- hexagonal YPtAs [P6_3/mmc, No. 194]: r2SCAN meta-GGA bulk modulus 122 GPa
- hexagonal Mg3Ni5Pt [P6_322, No. 182]: r2SCAN meta-GGA bulk modulus 142 GPa
- Hf9ZrInGa3C6Sb [P3m1]: r2SCAN meta-GGA bulk modulus 147 GPa
- tetragonal Sc8ThN9 [I4/mmm, No. 139]: r2SCAN meta-GGA bulk modulus 199 GPa